Computed values

[DD-PBE0 on HSE06 geometries] baddeleyite (zirconia), point defect Cr_Zr, charge state +1, total spin 1/2, approximate point group C1: net spin on all the Cr atoms = 1.15 electrons, net spin on all the O atoms = -0.17 electrons, net spin on all the Zr atoms = 0.02 electrons
[HSE06] silicon-I, In_Si-Cr_i associate, q = +1, S = 2, approx. Cs point group: net spin on all the Cr atoms = 3.80 electrons, net spin on all the In atoms = -0.04 electrons, net spin on all the Si atoms = 0.24 electrons
[PBEsol on HSE06 geometries] A-type lanthanum oxide, point defect Cr_La, charge state 0, total spin 3/2, point group approx. Cs: net spin on all the Cr atoms = 2.66 electrons, net spin on all the La atoms = 0.08 electrons, net spin on all the O atoms = 0.26 electrons
[PBEsol on HSE06 geometries] ordered Hf0.5Zr0.5O2 [Pc], point defect Cr_Hf, spin-1/2 center of approximate C1 symmetry in the +1 charge state, polar o-phase, Hf and Zr ordered on alternate (001) planes (remark: may be spin-contaminated): net spin on all the Cr atoms = 1.02 electrons, net spin on all the Hf atoms = 0.01 electrons, net spin on all the O atoms = -0.04 electrons, net spin on all the Zr atoms = 0.02 electrons